crystal; space group; case; functional; remark; result
tetragonal ErZnAsO(001) surface; P4/nmm; terminated by half a plane of Zn, with As beneath, from the bulk band edges; HSE; 4f levels left out; electron affinity 3.15 eV
Cr2GeC MAX phase; P63/mmc; (0001) surface, ending in half a plane of Ge over Cr; r²SCAN; -; tensile surface stress averaged over directions 2.4 N/m